Calculations on BaPdSi₂ (space group No. 166) with DFT-PBEsol yield a DOS near EF (about ±0.2 eV) of 0.368 states/eV per atom, a mean carrier speed at the Fermi energy of 5.431 10⁵ m/s, a Hill shear modulus of 29.37 GPa, a VRH-averaged elastic modulus E of 78.32 GPa, an elastic tensor component C11 of 144.7 GPa and an elastic tensor component C12 of 83.25 GPa. With DFT-HSE06, we obtain for CoAgTe₄ (space group No. 10) a B0 of 35 GPa.